## VOCl [Pmmn], +1.5% biaxial strain in the (001) plane
r²SCAN+D3(BJ) results
maximum first-shell bond length around vanadium: 2.376 Å
out-of-plane strain ε⊥ for the (001) orientation: -1.524 %

## ordered Ge0.2Si0.8C [P3m1], on the lattice of SnSi4C5
DFT (PBE) results
average nearest-neighbor distance ⟨dNN⟩: 1.951 Å
mean bond length between the Ge site and its 4 nearest neighbours: 2.003 Å

## MgIr2Al [Fm-3m]
PET-OMat-S (machine-learned potential) results
lowest optical-branch frequency at the BZ center (negative for an imaginary mode): 140.9 cm-1

## MnCoFe6 [Pmm2], at 12 GPa
DFT (PBEsol) results
maximum first-shell bond length around manganese: 2.422 Å
dilatation ΔV/V: -3.420 %

## trigonal K2GeF6, +0.75% uniaxial strain along [0001]
DFT (PBEsol) results
lowest optical-branch frequency at the BZ center (negative for an imaginary mode): 75.64 cm-1
average electronic part of the relative permittivity: 2.098
n∞ (orientational average): 1.448
birefringence Δn (ne − no): -0.014
lab value: unstrained K2GeF6 (P-3m1): refractive index = 1.381 (single crystal, at 589 nm, along c)

## CaMgNH [I41md], -0.75% biaxial strain in the (100) plane
DFT (PBE) results
cell parameter along the c axis: 10.04 Å
calculated density: 2.455 g/cm3
average nearest-neighbor distance ⟨dNN⟩: 2.212 Å
smallest first-neighbour distance of calcium: 2.304 Å
maximum first-shell bond length around calcium: 2.659 Å
out-of-plane strain ε⊥ for the (100) orientation: 0.345 %

## VWMoS6, two-dimensional crystal
DFT-LDA results
average nearest-neighbor distance ⟨dNN⟩: 2.346 Å
vertical distance between the top and bottom atoms: 3.108 Å
a: 3.122 Å
lattice constant b: 16.26 Å
mean bond length between the V site and its 6 nearest neighbours: 2.323 Å

## BaTiTe3 [P63/mmc]
SevenNet-0 (machine-learned potential) results
cell volume per atom: 32 Å3/atom